Calculated properties

Crystal	Case	Theory	Remark	Result
α-cristobalite SiO2(101) surface with 4.9 single silanol groups per nm²	C atom (in C12H21O5Ti; bonded to 3 H and C; C-C 1.51 Å; one of 4 alike) of the adsorbed product of the step O-Ti(C5Me5)(OMe)2* + O3 → O-Ti(OMe)2(C5Me5O3)* (earlier: Ti(C5Me5)(OMe)3 binds at O-H and loses OMe as MeOH), θ = 0.61 nm⁻²	r2SCAN on r2SCAN+rVV10 geometries	the product may have lower forms	initial-state Bader charge of C (no core hole) -0.03 e; Bader charge of C with the core hole (hole charge included) -1.13 e; Bader electrons gained by the adsorbate upon core-hole creation (overestimates the charge transfer) 0.05; max–min spread in initial-state C 1s chemical shifts among like atoms 0.49 eV
uncovered (111) face of copper	C atom (in CO; bonded to O, and to 3 Cu of the surface; one of 2 alike) of the adsorbed product of the step W(CO)5* → W(CO)4* + CO* (earlier: W(CO)6 dissociates at its bond to CO), θ = 1.14 nm⁻²	r2SCAN on r2SCAN+rVV10 geometries	the product may have lower forms	initial-state Bader charge of C (no core hole) 0.74 e; Bader charge of C with the core hole (hole charge included) 0.04 e; Bader electrons gained by the adsorbate upon core-hole creation (overestimates the charge transfer) 1.16
uncovered (0001) face of ruthenium	C atom (bonded to 2 H, N and C) of intact adsorbed (3-aminopropyl)triethoxysilane, θ = 0.63 nm⁻²	r2SCAN on r2SCAN+rVV10 geometries	-	initial-state Bader charge of C (no core hole) 0.32 e; Bader charge of C with the core hole (hole charge included) -0.78 e; Bader electrons gained by the adsorbate upon core-hole creation (overestimates the charge transfer) 0.48
unfunctionalized (10-10) face of ZnO in the wurtzite structure	C atom (in C9H21O3Ti; bonded to 3 H and C; C-C 1.52 Å; one of 2 alike) of the adsorbed product of the step Ti(OiPr)4 → Ti(OiPr)3* + OiPr*, θ = 0.75 nm⁻²	r2SCAN on r2SCAN+rVV10 geometries	the product may have lower forms	initial-state Bader charge of C (no core hole) 0.28 e; Bader charge of C with the core hole (hole charge included) -1.08 e; Bader electrons gained by the adsorbate upon core-hole creation (overestimates the charge transfer) 0.19; max–min spread in initial-state C 1s chemical shifts among like atoms 0.34 eV
Ge(100)-p(2×2) (clean, buckled dimers)	C atom (bonded to 3 H and Al; one of 2 alike) of intact adsorbed AlMe3, θ = 0.78 nm⁻²	r2SCAN on r2SCAN+rVV10 geometries	at best metastable, as a reacted form is lower	initial-state Bader charge of C (no core hole) -0.78 e; Bader charge of C with the core hole (hole charge included) -1.42 e; Bader electrons gained by the adsorbate upon core-hole creation (overestimates the charge transfer) 0.24
bare monoclinic HfO2(001)	C atom (in C4F4; bonded to 2 C, and to Hf of the surface) of reacted hexafluorobutadiene (split into C4F4 (on Hf and O) and 2 × F (on Hf)), coverage 0.95 per nm²	r2SCAN on r2SCAN+rVV10 geometries	the surface is metastable, as it has a lower form; other products may be lower	initial-state Bader charge of C (no core hole) -0.10 e
GaN(0001), with NH2 on three in four of the top Ga atoms and NH3 on the rest	C atom (in C5HF6O2, which has no bond to the surface; bonded to 3 F and C; one of 2 alike) of reacted hexafluoroacetylacetone (enol) (split into C5HF6O2 (with no bond to the surface) and H (on N)), coverage 0.95 per nm²	r2SCAN on r2SCAN+rVV10 geometries	the slab has an unscreened polarization field; other products may be lower	initial-state Bader charge of C (no core hole) 1.81 e; Bader charge of C with the core hole (hole charge included) 0.88 e; Bader electrons gained by the adsorbate upon core-hole creation (overestimates the charge transfer) 0.08; max–min spread in initial-state C 1s chemical shifts among like atoms 0.14 eV
(-111)-oriented monoclinic ZrO2 after surface hydroxylation (4.5 × 10¹⁴ OH/cm² in bridging sites)	C atom (bonded to 3 H and C; one of 2 alike) of intact adsorbed Hf(MeCp)2Me(OMe), θ = 0.75 nm⁻²	r2SCAN on r2SCAN+rVV10 geometries	-	initial-state Bader charge of C (no core hole) 0.06 e; Bader charge of C with the core hole (hole charge included) -1.14 e; Bader electrons gained by the adsorbate upon core-hole creation (overestimates the charge transfer) 0.08; max–min spread in initial-state C 1s chemical shifts among like atoms 0.13 eV
uncovered (111) face of silver	C atom (in C2H5Zn; bonded to 3 H and C) of the adsorbed product of the step ZnEt2 → ZnEt* + Et*, θ = 0.87 nm⁻²	r2SCAN on r2SCAN+rVV10 geometries	the product may have lower forms	initial-state Bader charge of C (no core hole) -0.01 e
pristine AlN (10-10) facet	C atom (bonded to 3 H and N; one of 8 alike) of intact adsorbed Hf(NMe2)4, θ = 0.59 nm⁻²	r2SCAN on r2SCAN+rVV10 geometries	partly dissociated, with a bond stretched by over 18%	initial-state Bader charge of C (no core hole) 0.39 e; Bader charge of C with the core hole (hole charge included) -0.74 e; Bader electrons gained by the adsorbate upon core-hole creation (overestimates the charge transfer) 0.21; max–min spread in initial-state C 1s chemical shifts among like atoms 0.90 eV
TaN(100) (cubic, clean, distorted)	C atom (bonded to H, O and 2 C) of intact adsorbed AlMe2(OiPr), θ = 0.65 nm⁻²	r2SCAN on r2SCAN+rVV10 geometries	the thin slab distorts; the surface is metastable, as it has a lower form	initial-state Bader charge of C (no core hole) 0.56 e
uncovered (111) face of iridium	C atom (in C11H10Co2O5; bonded to 2 C and 2 Co) of the adsorbed product of the step CCTBA → CO* + C11H10Co2O5* (CCTBA dissociates at its Co-C bond), θ = 0.98 nm⁻²	r2SCAN on r2SCAN+rVV10 geometries	the product may have lower forms	initial-state Bader charge of C (no core hole) -0.30 e; Bader charge of C with the core hole (hole charge included) -1.19 e; Bader electrons gained by the adsorbate upon core-hole creation (overestimates the charge transfer) 0.91
uncovered (110) face of tungsten	C atom (bonded to 3 H and C) of intact adsorbed BuSH, θ = 0.88 nm⁻²	r2SCAN on r2SCAN+rVV10 geometries	at best metastable, as a reacted form is lower; the hole is probably overscreened in this small cell	Bader charge of C with the core hole (hole charge included) -1.11 e; Bader electrons gained by the adsorbate upon core-hole creation (overestimates the charge transfer) 0.37
4H-CSi	Si vacancy neighboring a substitutional P impurity at the C site (V(Si)–P(C)), 4H polytype, charge -3, on the Si site with 4 C at 1.88 to 1.89 Å and the C site with 4 Si at 1.89 Å, atom: C with 3 Si at 1.78 Å, 2.1 Å from the defect	r2SCAN	-	ground-state partial charge on carbon from Bader analysis -2.62 e; defect-induced change in the Bader charge on carbon 0.11 e
a-Al2O3 (7.2 OH/nm²)	C atom (in a molecule with no bond to the surface; bonded to 2 H and 2 C) of intact adsorbed (2,4-dimethylpentadienyl)(ethylcyclopentadienyl)ruthenium, θ = 0.90 nm⁻²	r2SCAN on r2SCAN+rVV10 geometries	one small patch, and a learned potential made the glass; the surface is metastable, as it has a lower form	initial-state Bader charge of C (no core hole) 0.09 e; Bader charge of C with the core hole (hole charge included) -1.08 e; Bader electrons gained by the adsorbate upon core-hole creation (overestimates the charge transfer) 0.06
Si(100)-p(2×2) (clean, buckled dimers)	C atom (in C5H5; bonded to H and 2 C; C-C 1.36 to 1.47 Å; one of 2 alike) of the adsorbed product of the step MgCp2 → Mg(C5H5)* + C5H5*, θ = 0.85 nm⁻²	r2SCAN on r2SCAN+rVV10 geometries	the product may have lower forms	initial-state Bader charge of C (no core hole) -0.02 e